First-principles data

r²SCAN+rVV10 gives perovskite CaTiO3 with 1 La for Ca and 1 Sc for Ti in 8 formula units (one quasi-random cell, stress-free, space group P1, pseudocubic axes a ≤ b ≤ c) (remark: not checked against measurements; the perovskite cell's tilts and polarity may come from its cation order) an average bond angle at anions shared by neighboring octahedra of 153.9 ° and a max. cell-angle deviation from 90° of 1.0 °. r²SCAN+rVV10 predicts that perovskite CaTiO3:Na,Nb (2 Na_Ca + 2 Nb_Ti per 8 f.u.) (one quasi-random cell, stress-free, space group P1, pseudocubic axes a ≤ b ≤ c) (remark: not checked against measurements; the perovskite cell's tilts and polarity may come from its cation order) has an average bond angle at anions shared by neighboring octahedra of 153.9 ° and a max. cell-angle deviation from 90° of 1.0 °. GGA-PBEsol gives perovskite CaTiO3:Na,Nb (4 Na_Ca + 4 Nb_Ti per 8 f.u.) (one quasi-random cell, stress-free, space group P1, pseudocubic axes a ≤ b ≤ c) (remark: not checked against measurements; the perovskite cell's tilts and polarity may come from its cation order) an average bond angle at anions shared by neighboring octahedra of 155.1 ° and a max. cell-angle deviation from 90° of 0.9 °. LDA gives perovskite CaTiO3:Bi,Sc (1 Bi_Ca + 1 Sc_Ti per 8 f.u.) (one quasi-random cell, stress-free, space group P1, pseudocubic axes a ≤ b ≤ c) (remark: not checked against measurements; the perovskite cell's tilts and polarity may come from its cation order) an average bond angle at anions shared by neighboring octahedra of 152.0 ° and a max. cell-angle deviation from 90° of 1.4 °.